DFT results

Crystal	System	Method	Remark	Result
non-crystalline In–Ga–Zn oxide with [In]:[Ga]:[Zn] = 4:1:1	O atom (bonded to 3 In and 1 Zn; 2.68 Å from the defect) at interstitial H (charge -1; as H on metal; nearest metals In at 1.9 Å, Zn at 2.0 Å, In at 2.0 Å, Ga at 3.2 Å and In at 3.5 Å)	LAK on r²SCAN geometries	such values missed their lab check; a learned potential made the glass; usually not the lowest form at this charge	electric quadrupole coupling constant C_Q of the O-17 nucleus 2.53 MHz
amorphous InGaZnO4 of low density (4.75 g/cm³)	O atom (bonded to 1 Ga and 3 Zn at 1.81 to 2.32 Å), defect-free, quenched sample 3	LAK on r²SCAN geometries	such values missed their lab check; a learned potential made the glass	electric quadrupole coupling constant C_Q of the O-17 nucleus 2.90 MHz
non-crystalline In–Ga–Zn oxide with [In]:[Ga]:[Zn] = 1:1:2	O atom (of a hydroxyl; neighbours Zn at 2.08 Å (which has 5 O), Zn at 2.10 Å (4 O), In at 2.35 Å (3 O); H at 0.969 Å; 0.97 Å from the defect) at interstitial H (charge -1; as a hydroxyl; nearest metals Zn at 2.3 Å, Zn at 2.5 Å, Zn at 2.6 Å, In at 2.9 Å and Zn at 2.9 Å)	HSE06 on r²SCAN geometries	such values missed their lab check; a learned potential made the glass; it may ionize in a larger cell; metals trap two of the electrons, and in HSE06 such forms are almost never as stable as charge +1; includes a lasting rearrangement of the glass	electric quadrupole coupling constant C_Q of the O-17 nucleus -6.77 MHz; EFG asymmetry parameter η 0.46
indium zinc oxide (amorphous, 1 In per 1 Zn)	O atom (bonded to 3 In and 1 Zn at 2.01 to 2.32 Å), non-defective cell, melt-quench realization 1	DFT-r2SCAN	such values missed their lab check; a learned potential made the glass	electric quadrupole coupling constant C_Q of the O-17 nucleus 2.76 MHz; EFG asymmetry parameter η 0.72
gallium zinc oxide (amorphous, 5 Ga per 1 Zn)	O atom (bonded to 4 Ga at 1.89 to 2.11 Å), non-defective cell, melt-quench realization 2	DFT-r2SCAN	such values missed their lab check; a learned potential made the glass	electric quadrupole coupling constant C_Q of the O-17 nucleus 2.76 MHz; EFG asymmetry parameter η 0.51
non-crystalline In–Ga–Zn oxide with [In]:[Ga]:[Zn] = 1:3:2	O atom (bonded to 2 Ga and 1 Zn; 3.00 Å from the defect) at an O vacancy holding one H (charge +1; as H on metal; the missing O was bonded to 3 Ga; nearest metals Ga at 1.7 Å, Ga at 1.9 Å, Ga at 2.0 Å, Zn at 3.5 Å and Zn at 3.5 Å)	DFT-r2SCAN	such values missed their lab check; a learned potential made the glass	electric quadrupole coupling constant C_Q of the O-17 nucleus 5.64 MHz; EFG asymmetry parameter η 0.64
amorphous In-Ga-Zn oxide (In:Ga:Zn = 5:1:3)	O atom (bonded to 2 Ga and 1 Zn at 1.79 to 1.94 Å), defect-free, quenched sample 4	r²SCAN with semicore states	such values missed their lab check; a learned potential made the glass	electric quadrupole coupling constant C_Q of the O-17 nucleus 5.86 MHz
amorphous In-Zn oxide (In:Zn = 2:1)	O atom (bonded to 4 In; to 3 In without the defect; 3.34 Å from the defect) at interstitial H (charge -1; as H on metal; nearest metals In at 1.8 Å, In at 1.9 Å, Zn at 2.9 Å, In at 3.0 Å and Zn at 3.4 Å)	LAK on r²SCAN geometries	such values missed their lab check; a learned potential made the glass; usually not the lowest form at this charge	electric quadrupole coupling constant C_Q of the O-17 nucleus 2.00 MHz
amorphous In-Ga-Zn oxide (In:Ga:Zn = 2:2:1)	O atom (bonded to 1 In and 2 Ga; 3.83 Å from the defect) at interstitial H (charge +1; as a hydroxyl; nearest metals Ga at 2.3 Å, Ga at 2.5 Å, Zn at 2.6 Å, In at 2.7 Å and Zn at 3.2 Å)	DFT-r2SCAN	such values missed their lab check; a learned potential made the glass	electric quadrupole coupling constant C_Q of the O-17 nucleus 3.94 MHz; EFG asymmetry parameter η 0.30
non-crystalline In–Ga–Zn oxide with [In]:[Ga]:[Zn] = 1:3:6	O atom (bonded to 1 Ga and 3 Zn at 1.91 to 2.07 Å), non-defective cell, melt-quench realization 2	HSE06 on r²SCAN geometries	such values missed their lab check; a learned potential made the glass	electric quadrupole coupling constant C_Q of the O-17 nucleus -2.74 MHz
amorphous In-Ga-Zn oxide (In:Ga:Zn = 1:2:1)	O atom (bonded to 1 In and 2 Ga at 1.85 to 2.11 Å), defect-free, quenched sample 2	r²SCAN with semicore states	such values missed their lab check; a learned potential made the glass	electric quadrupole coupling constant C_Q of the O-17 nucleus 5.95 MHz
non-crystalline In–Ga–Zn oxide with [In]:[Ga]:[Zn] = 2:1:1	O atom (bonded to 3 In and 1 Zn at 2.01 to 2.27 Å), non-defective cell, melt-quench realization 4	LAK on r²SCAN geometries	such values missed their lab check; a learned potential made the glass	electric quadrupole coupling constant C_Q of the O-17 nucleus 1.10 MHz
indium gallium oxide (amorphous, 3 In per 1 Ga)	O atom (bonded to 3 In and 1 Ga; 2.73 Å from the defect) at an O vacancy (charge +2; the missing O was bonded to 2 In and 2 Ga; nearest metals In at 2.2 Å, Ga at 2.4 Å, In at 2.5 Å, Ga at 2.6 Å and Ga at 3.4 Å)	LAK on r²SCAN geometries	such values missed their lab check; a learned potential made the glass; includes a lasting rearrangement of the glass	electric quadrupole coupling constant C_Q of the O-17 nucleus 2.17 MHz
gallium zinc oxide (amorphous, 1 Ga per 5 Zn)	O atom (bonded to 3 Zn; to 4 Zn without the defect; 3.31 Å from the defect) at interstitial H (charge -1; as a hydroxyl; nearest metals Zn at 2.4 Å, Zn at 2.4 Å, Zn at 2.6 Å, Zn at 2.6 Å and Zn at 2.7 Å)	DFT-r2SCAN	such values missed their lab check; a learned potential made the glass; metals trap two of the electrons, and in HSE06 such forms are almost never as stable as charge +1; includes a lasting rearrangement of the glass	electric quadrupole coupling constant C_Q of the O-17 nucleus 4.34 MHz; EFG asymmetry parameter η 0.45
gallium zinc oxide (amorphous, 1 Ga per 1 Zn)	O atom (bonded to 1 Ga and 3 Zn at 1.82 to 2.05 Å), non-defective cell, melt-quench realization 1	r²SCAN with semicore states	such values missed their lab check; a learned potential made the glass	electric quadrupole coupling constant C_Q of the O-17 nucleus -2.66 MHz
indium gallium oxide (amorphous, 1 In per 2 Ga)	O atom (bonded to 2 Ga; to 1 In and 2 Ga without the defect; 1.58 Å from the defect) at interstitial H (charge +1; as a hydroxyl; nearest metals Ga at 2.3 Å, In at 2.5 Å, Ga at 2.7 Å, Ga at 2.8 Å and In at 3.1 Å)	HSE06 on r²SCAN geometries	such values missed their lab check; a learned potential made the glass	electric quadrupole coupling constant C_Q of the O-17 nucleus -5.75 MHz